Computed values

| Formula | Space group | Functional | Remark | Result |
|---|---|---|---|---|
| VMnNi6 | P4/mmm | r2SCAN+rVV10 | - | maximum local moment m_max 3.47 μ_B; μ_0M_s 0.66 T; magnitude of the spin polarisation of the Fermi-level density of states 61 %; lowest energy among non-FM spin configurations, referenced to FM 10 meV per magnetic atom |
| KMnCrSe2 | I-4m2 | hybrid DFT (HSE06) | - | maximum local moment m_max 4.24 μ_B; μ_0M_s 0.00 T |
| Cu3Be2F13 | R-3 | DFT (r2SCAN) | the magnetic order is undecided | maximum local moment m_max 1.20 μ_B; μ_0M_s 0.11 T |
| K2LiCrI6 | P-3m1 | r2SCAN+rVV10 | - | maximum local moment m_max 3.08 μ_B; μ_0M_s 0.00 T; lowest energy among non-FM spin configurations, referenced to FM -5 meV per magnetic atom |
| Sc2C | R-3m | DFT (r2SCAN) | - | maximum local moment m_max 0.02 μ_B; μ_0M_s 0.04 T; magnitude of the spin polarisation of the Fermi-level density of states 37 %; lowest energy among non-FM spin configurations, referenced to FM 2 meV per magnetic atom |
| ThCo2Zn2 | I4/mmm | DFT (r2SCAN) | - | maximum local moment m_max 1.37 μ_B; μ_0M_s 0.00 T; magnitude of the spin polarisation of the Fermi-level density of states 0.0 %; lowest energy among non-FM spin configurations, referenced to FM -47 meV per magnetic atom |
| La2Cu2O5 | Pbam | DFT (r2SCAN) | - | maximum local moment m_max 0.51 μ_B |
| Ca3RhO6 | P2_1/c | DFT (r2SCAN) | - | maximum local moment m_max 1.27 μ_B; μ_0M_s 0.00 T; lowest energy among non-FM spin configurations, referenced to FM -20 meV per magnetic atom |